DFT results

D4-ordered silver antimony ditelluride (311) surface by DFT-r2SCAN → γ_surf 0.3 J/m2
PtNiCo [Imm2] by DFT-r2SCAN → volume 12 Å^3/atom
CaB2C14 [Cmm2], (010) surface by DFT-r2SCAN → γ_surf 0.4 J/m2
Ta2ZrS6 [C2/m] by r²SCAN+rVV10 → formation enthalpy -1.4 eV/atom
NaCs2SbF6 [Fm-3m] by rev-vdW-DF2 → mass density 4.60 g/cm3, ΔE vs. competing phases 22 meV per atom
distrontium germanide [Fm-3m] by G0W0 from r²SCAN (with r²SCAN's spin-orbit coupling added) → calculated minimum direct band gap (G0W0+SOC) 0.98 eV, calculated E_g,dir − E_g (G0W0+SOC) 0.00 eV
orthorhombic lanthanum indium oxide [Pnma] by TASK → calculated difference between the minimum direct gap and the fundamental gap with the TASK functional 0.00 eV
Y4C7 [P2_1/c] by DFT-HSE06 → calculated direct band gap 1.23 eV, bandgap calculated with spin–orbit coupling (SOC) 1.18 eV